First-principles data

According to r2SCAN+rVV10, La5Sb4As in I4/mmm has an average La Bader charge of 1.61 e, an average Sb Bader charge of -1.59 e and an average As Bader charge of -1.71 e.

At the r2SCAN meta-GGA level, Ni₃Pt₂ in Pm, no. 6 shows a density of states at the Fermi energy including spin-orbit interaction of 0.76 per eV per atom and a cohesive energy per atom with spin-orbit coupling (SOC) of 4.87 eV atom⁻¹.